First-principles data

LaZn<sub>2</sub>Al<sub>2</sub> in I4/mmm | r2SCAN meta-GGA | density 5.46 g/cm³ | energy above competing phases -35 meV/atom | cohesive energy 3.32 eV/atom | states at Fermi level 0.30 per eV per atom
Gd<sub>2</sub>HgS<sub>4</sub> in I-42d | r2SCAN meta-GGA | density 6.01 g/cm³ | energy above competing phases 61 meV/atom | cohesive energy 4.59 eV/atom